First-principles data

We ran r²SCAN-D4//ωB97X-D3(BJ) on the SiH$_{3}$O⁻ + O dissociation channel of electron attachment to an isolated SiH$_{3}$OO molecule (parent molecule: silylperoxyl radical) (remark: not checked against measurements) and found that its thermodynamic energy threshold E$_{thr}$ at 0 K is -0.38 eV.
When gaseous InH⁻ (doublet, anion of: indium monohydride) is calculated with ωB97X-D3(BJ), the In partial atomic charge (Hirshfeld) is -0.70 e, the H partial atomic charge (Hirshfeld) is -0.29 e, the unpaired spin population on indium from Hirshfeld analysis is 0.97 and the unpaired spin population on hydrogen from Hirshfeld analysis is 0.03.